Simulation summary

With HSE06@PBE, we obtain for a (11-20)-oriented hexagonal LiO surface (7.9 Å film) an electron affinity χ of 1.90 eV.
Calculations on a free-standing 2D crystal of Sn3S2Se4 (Cm) (1 layer) with PBE+D3(BJ) (remark: doubtful) yield an electron affinity χ of 5.29 eV.
With DFT-LDA, we obtain for a (11-20)-oriented CsICl2 surface (R-3m) (15.0 Å film) an electron affinity χ of 3.83 eV.
Calculations on the (100) surface of PbFBr (P4/nmm) (8.3 Å film) with rev-vdW-DF2 yield an electron affinity χ of 3.24 eV.
With GGA-PBEsol, we obtain for a cadmium dopant on a gallium site (Cd_Ga) (site 1 of 4) in a sheet of In2Ga4SeS5 (1 in 12) an electron affinity χ of 5.68 eV.
Calculations on a (11-20)-oriented NaBiSSe surface (R3m) (4.1 Å film) with GGA-PBE yield an electron affinity χ of 2.69 eV.
With GGA-PBEsol, we obtain for the (100) surface of CuIn2PS2 (I-4m2) (8.0 Å film) an electron affinity χ of 4.53 eV.
Calculations on a free-standing 2D crystal of SnPtS4 (P2/m) (1 layer) with PBE0@PBE yield an electron affinity χ of 4.33 eV.
With revTPSS, we obtain for a (100)-oriented TaNbO5 surface (Pmn21) (5.8 Å film) an electron affinity χ of 3.79 eV.
With HSE06@PBE, we obtain for a (11-20)-oriented ordered Hg0.25Mg0.75S0.5Se0.5 surface (P3m1) (6.2 Å film) an electron affinity χ of 3.53 eV.
With r2SCAN+rVV10, we obtain for a (110)-oriented PbSn4Se5 surface (I4/mmm) (9.0 Å film) an electron affinity χ of 3.78 eV.
With DFT-LDA, we obtain for a sheet of SnGeSb4Te8 (P2/m) (2 layers) an electron affinity χ of 4.55 eV.
With HSE06@PBE, we obtain for a (10-10)-oriented In3AlGa2N6 surface (P31m) (15.2 Å film) an electron affinity χ of 4.41 eV.
With LAK, we obtain for a (100)-oriented In2AlP3 surface (I-4m2) (8.1 Å film) an electron affinity χ of 3.93 eV.
With GGA-PBE, we obtain for a (11-20) film of CaPbTe2 (about 9 Å thick ({110} on the underlying cubic axes), with Se for the outermost Te) an electron affinity χ of 3.07 eV.
With PBE0@PBE, we obtain for the (001) surface of alpha-cristobalite SiO2 (P41212) (5.3 Å film) an electron affinity χ of 3.76 eV. In the lab, SiO2 (amorphous) shows an electron affinity of 0.9 eV (298 K).
Calculations on a (110)-oriented BeZnSe2 surface (I-42d) (7.8 Å film) with HSE06@PBE yield an electron affinity χ of 2.93 eV.
Calculations on a (001)-oriented surface of molybdomenite (PbSeO3) (12.8 Å film) with GGA-PBEsol yield an electron affinity χ of 2.66 eV.
With SCAN, we obtain for a free-standing 2D crystal of SnSb2Te4 an electron affinity χ of 4.26 eV.
With GGA-PBEsol, we obtain for a (11-20)-oriented ordered Na0.75Li0.25S surface (P-6m2) (10.8 Å film) an electron affinity χ of 3.13 eV.
Calculations on the (110) surface of ZnO (F-43m) (6.4 Å film) with HSE06@PBE yield an electron affinity χ of 4.42 eV. Measurements on ZnO (phase not stated) find an electron affinity of 4.1 eV (from conduction band level relative to vacuum).
With PW91, we obtain for a (110)-oriented HfPtSi surface (F-43m) (10.8 Å film) an electron affinity χ of 3.65 eV.
With GGA-PBE, we obtain for a (11-20)-oriented GaAlO3 surface (R-3) (7.4 Å film) an electron affinity χ of 4.77 eV.
With r²SCAN, we obtain for a sheet of WMoS4 an electron affinity χ of 4.26 eV.
Calculations on substitutional antimony (Sb_P) in a sheet of P (12.5% Sb) with revTPSS (remark: doubtful) yield an electron affinity χ of 4.31 eV.
Calculations on the (010) surface of ScAl5N6 (C2/m) (13.2 Å film) with r²SCAN yield an electron affinity χ of 3.54 eV.
Calculations on a slab model of the (11-20) surface of MgSe (about 8 Å thick, with S for the outermost Se) with r²SCAN yield an electron affinity χ of 2.86 eV.
Calculations on a free-standing 2D crystal of SnSSe with DFT-LDA yield an electron affinity χ of 5.59 eV.
With HSE06@PBE, we obtain for a neutral S-on-Ge antisite in a sheet of GeS (32-atom cell) (remark: doubtful) an electron affinity χ of 3.15 eV.
Calculations on a (11-20)-oriented CaGa2P2 surface (P63/mmc) (7.7 Å film) with GGA-PBEsol yield an electron affinity χ of 3.64 eV.
Calculations on a (11-20)-oriented ZnSiN2 surface (R3m) (7.6 Å film) with optB88-vdW yield an electron affinity χ of 4.44 eV.
With HSE, we obtain for a (0001)-oriented alpha-quartz GeO2 surface (P3221) (7.6 Å film) an electron affinity χ of 5.12 eV.